Calculated properties

* Sr$_{3}$CaCl$_{4}$Br$_{4}$ in Cm: r2SCAN static dielectric constant 6.1
* CuAgZnSiSTe3 in P1, -1.6% biaxial strain in the (001) plane: LDA calculated smallest direct gap 0.201 eV
* Al$_{3}$PSb$_{2}$ in I$\bar{4}$m2, +1% (110) biaxial strain: r2SCAN lattice constant a 4.204 Å, lattice constant c 17.99 Å, density 3.712 g/cm³, mean distance to the nearest neighbour 2.554 Å, shortest distance from Al to its first shell of neighbours 2.461 Å, longest distance from Al to its first shell of neighbours 2.648 Å
* Ag$_{2}$ZnSiO$_{4}$ in Pc, uniaxial strain ∥ [001]: +1%, transverse dimensions constant: HSE06 calculated band gap 2.23 eV
* Pb$_{2}$Cd$_{2}$S$_{3}$Te in Pm: PBEsol hole mass (harmonic mean over directions) 0.554 m_e, shear modulus (Hill average) 8.27 GPa, Young's modulus (Hill average) 22.99 GPa, Poisson's ratio (Hill average) 0.389, longitudinal speed of sound in a polycrystal 2.733 km/s
* InAl$_{3}$P$_{2}$Sb$_{2}$ in C2: r2SCAN lowest optical phonon at the zone centre (negative if imaginary) 75.48 cm⁻¹
* AuSn$_{2}$ in Pnnm, +1.5% (010) biaxial strain: PET-OMat-S (machine-learned potential) (remark: doubtful: it relaxed to a cell whose proportions differ from the given one's by over 8%) lowest optical phonon at the zone centre (negative if imaginary) 31.58 cm⁻¹
* MgZn$_{2}$S$_{3}$ in P$\bar{3}$m1: MACE-MPA-0 (machine-learned potential) formation energy -0.80 eV/atom